tetragonal Co1 Pt8 (I4/mmm, no. 139), +0.75% biaxial strain in the (001) plane by MEAM (force field) -> wavenumber of the lowest-lying optical phonon at the Brillouin zone centre (negative if imaginary) 98.78 cm^-1
trigonal O2 Sc2 Se1 (P3̄m1, no. 164), -2% uniaxial strain along [0001] by rVV10 -> strain energy per atom 3.335 meV per atom, uniaxial stress (+ tensile, − compressive) -3.529 GPa